| compound | space group | theory | result |
|---|---|---|---|
| GdCu | #221 | r²SCAN | net magnetization 0.0 Bohr magnetons per atom |
| Rb$_{6}$HgS$_{4}$ | #186 | r2SCAN+rVV10 | mean atomic volume 33 A^3/atom |